r²SCAN+rVV10 run on diamond(100)-(2×1), with one H on each dimer atom, etch step (*C)2(*CH)CH + HCl(g) → (*C)(*CH)CHCl + *CH (HCl breaking the C-C back bond), 1.01 nm² cell finished: C-Cl distance at the transition state (a bond that the reaction forms) = 2.34 Å, C-H distance at the transition state (a bond that the reaction forms) = 1.09 Å, Cl-H distance at the transition state (a bond that the reaction breaks) = 2.35 Å, C-C distance at the transition state (a bond that the reaction breaks) = 2.43 Å, lower bound on the transition state's imaginary frequency = 262 cm-1